Crystal	Symmetry	Case	Theory	Remark	Photon energy of vertical emission on hole capture at charge -2, if radiative [eV]
ordered Hf0.5Zr0.5O2	Pc	O vacancy defect complexed with a substitutional Y impurity at the Zr site, on the O site with 1 Hf + 2 Zr neighbours at a mean 2.11 Å, net spin 0 μB at charge -1 and 1 μB at charge -2, in a metastable form at charge -1	HSE	one charge is never the lowest (negative U); the pair isn't bound at some charges; the host also self-traps holes; such energies were too low in their lab check	4.43